Task: estimate the LAK on r2SCAN geometries result for an O atom (bonded to 1 In, 1 Ga and 2 Zn at 1.87 to 2.30 Å) in amorphous InGaZnO4 (cooled at 270 K/ps) (defect-free, quenched sample 5) (remark: such values missed their lab check; a learned potential made the glass).
Answer: quadrupole coupling C_Q of ¹⁷O -2.16 MHz